Simulation summary

DFT (r2SCAN) run on BaCuO7P2 (space group P-1, triclinic) finished: main component V_zz of the EFG tensor at Ba = -8.86 ×10²¹ V/m², Ba quadrupolar asymmetry parameter η_Q = 0.29, absolute value of the nuclear quadrupole coupling constant of barium = 50.6 MHz, highest NQR transition frequency for Ba = 25.6 MHz, main component V_zz of the EFG tensor at Cu = -15.8 ×10²¹ V/m², Cu quadrupolar asymmetry parameter η_Q = 0.06
r2SCAN+rVV10 run on C15H15FN4O4 (space group P-1, triclinic) finished: first-neighbor distance r(H–O) = 1.02 angstrom, first-neighbor distance r(C–H) = 1.08 angstrom, first-neighbor distance r(C–O) = 1.22 angstrom, first-neighbor distance r(C–N) = 1.34 angstrom, first-neighbor distance r(C–F) = 1.36 angstrom, nearest-neighbour spacing d(C–C) = 1.38 angstrom
DFT (r2SCAN) run on MnPd9Y2 (space group P4/mmm, tetragonal) finished: largest sphere-integrated spin magnetic moment = 4.22 μB
DFT (r2SCAN) run on La2CSe (space group R-3m) finished: occupation n_5d per La atom = 1.9, occupation n_4f per La atom = 0.2, E_F-referenced center of mass of the occupied La 4f partial DOS = -1.22 eV, occupation n_2p per C atom = 3.3, E_F-referenced center of mass of the occupied C 2p partial DOS = -0.64 eV, occupation n_4p per Se atom = 4.7
DFT (r2SCAN) run on CaAgF4 (space group I4/mcm) finished: bandgap pressure coefficient α_P = 5.2 meV/GPa, calculated bandgap volume deformation potential α_V = -0.42 eV, calculated change in the smallest direct energy gap per unit volumetric strain = -0.39 eV, relative change in magnetic moment per unit volumetric strain, (dM/M)/(dV/V) = 0.06, bulk modulus (K) = 80.5 GPa
r2SCAN+rVV10 run on Ag2CdS4Sn (space group Pm, monoclinic) finished: main component V_zz of the EFG tensor at Cd = 9.12 ×10²¹ V/m², Cd quadrupolar asymmetry parameter η_Q = 0.96, main component V_zz of the EFG tensor at Sn = -11.6 ×10²¹ V/m², Sn quadrupolar asymmetry parameter η_Q = 0.36
DFT (r2SCAN) run on Y4Ru3Au (space group P4/mmm) finished: plasma energy = 4.62 eV, Fermi velocity v_F (rms) = 6.16 ×10⁵ m/s, ρ_0λ product = 15.1 ×10⁻¹⁶ Ω m², ħω_p,min = 4.35 eV, maximum plasma frequency = 5.11 eV, resistivity × MFP along the best axis = 13.2 ×10⁻¹⁶ Ω m²
DFT (r2SCAN) run on Cu2InSc6 (space group Immm, orthorhombic) finished: volume per atom = 21.2 A^3/atom